r2SCAN run on intermetallic Sc₄AgGa₃ (space group P4/mmm) finished: abs. cross section per particle volume (small sphere in water, 400–700 nm) = 16 μm²/μm³, abs. cross section per particle volume (small sphere in water, 700–1350 nm) = 4.0 μm²/μm³